{"formula": "ordered Zr0.25Ti0.75V2", "sg": "P3m1", "case": "hafnium dopant on a titanium site (next to 1 Ti, 12 V and 3 Zr), substituted fraction x = 1/9", "xc": "r²SCAN", "density of electronic states g(E) within roughly 0.4 eV on either side of the Fermi level [states/eV per atom]": 1.687}
{"formula": "CaNa2GeBr6", "sg": "R3", "xc": "HSE", "computed maximum gap around the Fermi energy [eV]": 4.395, "computed energy separation between the highest filled and lowest empty states [eV]": 4.395}
{"formula": "K2IrO4", "sg": "C2/m", "xc": "HSE", "remark": "doubtful", "computed VBM–CBM gap [eV]": 1.17}
{"formula": "RhIrW2", "case": "thin (110)-oriented layer, thickness t ≈ 8 Å", "xc": "GGA-PBEsol", "density of electronic states g(E) within roughly 0.2 eV on either side of the Fermi level [states/eV per atom]": 0.967}
{"formula": "V2TaGe6", "sg": "C222", "case": "hafnium dopant on a vanadium site, substituted fraction x = 1/8", "xc": "PET-MAD-S 1.6 (machine-learned potential)", "energy of substitution [eV]": -0.81}
{"formula": "ordered Hf0.8Zr0.2Se2", "sg": "C2/m", "case": "two-dimensional (2D) nanosheet, 1-layer", "xc": "r²SCAN+D3(BJ)", "energy of cleavage [J m⁻²]": 0.33}
{"formula": "(001)-oriented RuV2 surface", "sg": "Cmcm", "case": "6.3 Å thick film", "xc": "GGA-PBEsol", "work function Φ [eV]": 4.78}
{"formula": "ordered Ta3Te0.5S1.5", "sg": "Amm2", "xc": "rev-vdW-DF2", "density of electronic states g(E) within roughly 0.4 eV on either side of the Fermi level [states/eV per atom]": 0.560}
{"formula": "Ga4BAs3Sb2", "sg": "R3m", "case": "neutral As vacancy (site 1 of 3), 40-atom cell", "xc": "DFT-LDA", "remark": "doubtful: the moment doesn't fit the electron count, so bands are partly filled on this k-mesh", "net spin magnetisation per cell [Bohr magnetons]": 0.553, "largest local spin magnetic moment μ_spin [Bohr magnetons]": 0.145}
{"formula": "Ga2Al2HgSb4Te", "sg": "Pm", "xc": "GGA-PBEsol", "remark": "doubtful: the gap is so narrow that the bands may be inverted", "CBM effective mass [m_e]": 0.03}
{"formula": "Al2Ga5InN4P4", "sg": "P1", "xc": "r²SCAN", "density of electronic states g(E) within roughly 0.4 eV on either side of the Fermi level [states/eV per atom]": 0.051, "energy of mixing ΔE_mix (reference states: In3AlN2P2 and Ga3AlN2P2, both in space group Cm) [meV atom⁻¹]": 50.33}
{"formula": "FeOsP2", "sg": "Pmc21", "xc": "r²SCAN", "mass per unit volume [g/cm³]": 10.30, "⟨dNN⟩ [Å]": 2.198, "unit cell dimension a [Å]": 3.096, "unit-cell parameter b [Å]": 6.003, "c-axis lattice parameter [Å]": 5.343, "average distance from Os to its 6 nearest neighbors [Å]": 2.442}
{"formula": "(100)-oriented CoYSi surface", "sg": "P4/nmm", "case": "3.9 Å thick film", "xc": "HSE", "work function Φ [eV]": 3.10}
{"formula": "AlTi3C", "sg": "R-3m", "case": "cadmium dopant on a titanium site, substituted fraction x = 1/21", "xc": "r²SCAN", "unit cell dimension a [Å]": 5.918, "c-axis lattice parameter [Å]": 7.240, "⟨dNN⟩ (dopant site, 2-fold coordination) [Å]": 2.175, "change in cell volume per atom [%]": 0.949}
{"formula": "HRhS2", "sg": "Pmn21", "case": "two-dimensional (2D) nanosheet, 3L", "xc": "DFT-LDA", "CBM depth below vacuum [eV]": 5.09}
{"formula": "orthorhombic barium disilicide", "case": "selenium dopant on a silicon site (site 3 of 3), substituted fraction x = 1/16", "xc": "HSE", "unit cell dimension a [Å]": 9.023, "unit-cell parameter b [Å]": 6.851, "c-axis lattice parameter [Å]": 11.61, "⟨dNN⟩ (dopant site, 3-fold coordination) [Å]": 2.885, "change in cell volume per atom [%]": 2.161}